First-principles data

An O atom (of a hydroxyl; neighbours In at 2.11 Å (which has 6 O), In at 2.14 Å (6 O); H at 0.980 Å; 0.98 Å from the defect) at interstitial H (charge +1; as a hydroxyl; nearest metals In at 2.6 Å, Zn at 2.6 Å, In at 2.6 Å, Ga at 2.7 Å and Zn at 2.9 Å) in amorphous InGaZnO4 (cooled at 3 K/ps) was studied in r2SCAN with a full core hole (remark: such values missed their lab check; a learned potential made the glass; includes a lasting rearrangement of the glass), where its shift in the O K-edge absorption threshold with respect to the same atom without the defect equals 1.68 eV and its O K-edge NEXAFS centroid shift referenced to the same atom without the defect equals 0.95 eV.